First-principles data

r2SCAN+rVV10 predicts that a top Ba atom (originally bonded to 7 F) carrying 1 TMEDA (TMEDA = tetramethylethylenediamine) on (111) facet of BaF₂ (1.48 nm² surface cell) has a Bader charge q of the barium atom of 1.71 e, a summed ligand Bader charge of 0.03 e, an outward shift of the Ba atom of 0.08 Å, a bond length from the Ba atom to its nearest bonded surface atom of 2.62 Å and a remaining surface coordination of the Ba atom, ligands excluded of 7. r2SCAN+rVV10 gives Ba on Sb's site in BiSbTe3 [P2/m] (an ordered alloy) a QTAIM charge of the Ba atom with the defect in the -1 charge state of 1.33 e.